Formula, Space group, System, Theory, Remark, Result
ZrNb2N3, "P-6m2, No. 187", "V_N^{0} defect (site 2 of 3), 48-atom supercell", DFT-PBEsol, -, N(E) within ~0.4 eV of EF 0.364 states/eV per atom
Zr2Ni2Au, "P4/mbm, No. 127", -, EAM (force field), doubtful: it relaxed to a cell whose proportions differ from the given one's by over 8%, volume 17 Å3/atom
InGaSe2, "Pmm2, No. 25", "2D form, 2L", DFT (LDA), -, ionization potential (IP) 5.7 eV
Hf4ZrS10, P-3m1, "neutral Zr interstitial, 60-atom cell, from the pure elements", DFT (LDA), doubtful: it includes the strain energy of another functional's geometry, defect formation enthalpy ΔHf -2.2 eV
cesium nickel fluoride (CsNiF3), "R3m, No. 160", "Co_Ni defect (site 1 of 2), 1/6 substitution", DFT-HSE06, -, theoretical largest energy gap near the Fermi level 4.874 eV; theoretical highest occupied to lowest unoccupied eigenvalue gap 4.874 eV; net magnetic moment of the simulation cell (spin only) 5 Bohr magnetons; maximum site-projected spin moment 2.719 Bohr magnetons
HfNiP, "Pnma, No. 62", "Nb_Hf defect, 1/8 substitution", DFT-r2SCAN, -, energy of substitution 0.6 eV
CaPdIn2, "Cmcm, No. 63", "(001) facet, t_film = 15.5 Å", LDA (VWN), doubtful: it includes the strain energy of another functional's geometry, E_surf 1.3 J/m^2
CaPdBN, P4/nmm, "(100) surface, 9.3 Å film", DFT-PBEsol, -, workfunction 3.2 eV
NaAuPbSe2, "P2/c, No. 13", -, DFT-PBEsol, -, directional harmonic mean hole mass ⟨1/mh*⟩⁻¹ 0.461 m0
Sn2SiGe, "P63mc, No. 186", -, AM05, -, N(E) within ~0.4 eV of EF 0.041 states/eV per atom
rubidium tetrachloromanganate(II) (Rb2MnCl4), "I4/mmm, No. 139", "Br_Cl defect (next to 1 Mn), 1/16 substitution", DFT-PBEsol, -, energy of substitution 0.3 eV
KNaHg2Br6, "R-3, No. 148", "V_Na^{0} defect, 40-atom host supercell, chemical potentials taken from the elemental phases", SG4, -, defect formation enthalpy ΔHf 4.0 eV